Formula; Theory; Remark; Binding energy per unit area [meV Å⁻²]; Interlayer distance d [Å]; Interface dipole Δ [eV]
vertical MoTeS/Bi2Te2S heterostructure of monolayers; r2SCAN+rVV10; -; 15.7; 3.53; 0.0939
vertical MoS2/SiH heterostructure of monolayers; r2SCAN+rVV10; -; 9.92; 2.69; 0.0348
vertical BN/InSe heterostructure of monolayers; r2SCAN+rVV10; -; 13.7; 3.49; -0.137
vertical In2Se3-tet/GaGeTe heterostructure of monolayers; r2SCAN+rVV10; -; 12.2; 3.66; 0.0999
vertical BiOCl/HgI2 heterostructure of monolayers; r2SCAN+rVV10; -; 8.72; 3.49; -0.0196
vertical MgI2/ZrS3 heterostructure of monolayers; r2SCAN+rVV10; -; 12.1; 3.65; -0.0338
In2Se3-oct on GeS; r2SCAN+rVV10; unreliable, as it has next to no gap; 16.1; 3.24; 0.246
vertical SnO/BiTeI heterostructure of monolayers; r2SCAN+rVV10; -; 9.85; 3.94; -0.0322